According to revTPSS, Sc2SiTe (R3m) has an E_f of -0.95 eV per atom.
At the hybrid DFT (HSE06) level, Ti3ZnAl2 (Cmmm) shows an E_f of -0.35 eV per atom.
At the vdW-DF2 level, VNiP2 (P6_3/mmc) shows an E_f of -0.43 eV per atom.
According to TPSS, VCa2O4 (I4/mmm) (remark: doubtful: it includes the strain energy of another functional's geometry) has an E_f of -2.85 eV per atom.